DFT results

Crystal & Symmetry & System & Theory & ML-potential V_Al hopping barrier E$_{mig}$ for the easiest percolating pathway [eV] \\
\hline
Al$_{7}$Fe$_{5}$Y & Imm2, No. 44 & ion: Al, by: vacancy, directions: 1 & a learned potential (on structures that it relaxed and DFT didn't) & 0.62 \\